- MgCl2(10-14), top Mg atom (originally bonded to 5 Cl) carrying 2 acnac (the surface has 2 Cl fewer; acnac = 4-iminopent-2-en-2-olate), 1.56 nm² cell: r2SCAN+rVV10 Mg Bader charge 1.76 e, total net charge on the ligands (Bader) -1.75 e, outward relaxation of the Mg atom 0.55 angstrom, shortest magnesium–surface bond length 2.57 angstrom, residual coordination number of the Mg atom to the surface 3